First-principles data

zinc-blende CdTe [F-43m], F on Te's site next to a vacancy of Cd, charge -1, atom: Te with 3 Cd at 2.77 to 2.79 Å, 2.5 Å from the defect; r2SCAN meta-GGA; ground-state partial charge on tellurium from Bader analysis -0.53 e; Bader charge difference Δq of Te (defective minus pristine crystal) 0.07 e
C [Fd-3m, #227], Te_C at the ISF on the (111) plane, q = 0; r2SCAN (VASP); Bader charge of Te at the site nearest the fault plane 1.7 e; distance from Te on the site closest to the fault plane to its nearest C neighbor 1.907 angstrom; off-center displacement of Te at the site closest to the fault plane 0.15 angstrom; Q_Bader(Te), far from the fault 1.7 e; distance from Te to its nearest C neighbor in the bulk-like region far from the fault 1.921 angstrom; off-center displacement of Te far from the fault 0.23 angstrom